- MgNi7 [Fm-3m]: PBEsol mass density 8.290 g cm⁻³, average nearest-neighbor distance ⟨dNN⟩ 2.488 angstrom, a-axis length 7.038 angstrom, mean bond length between the Mg site and its 12 nearest neighbours 2.488 angstrom
- LuScRh2Te2 [P-4m2]: r2SCAN mass density 8.811 g cm⁻³, average nearest-neighbor distance ⟨dNN⟩ 2.743 angstrom, a-axis length 4.494 angstrom, lattice parameter c 6.354 angstrom, mean bond length between the Lu site and its 4 nearest neighbours 2.780 angstrom
- GaZnAu6 [Pmmm]: PBEsol mass density 16.70 g cm⁻³, average nearest-neighbor distance ⟨dNN⟩ 2.756 angstrom
- ordered Sr0.5Ca0.5TiO3 [Pmn21]: r2SCAN mass density 4.564 g cm⁻³, average nearest-neighbor distance ⟨dNN⟩ 2.042 angstrom, a-axis length 7.733 angstrom, unit cell dimension b 5.488 angstrom, lattice parameter c 5.478 angstrom, mean bond length between the Ti site and its 6 nearest neighbours 1.962 angstrom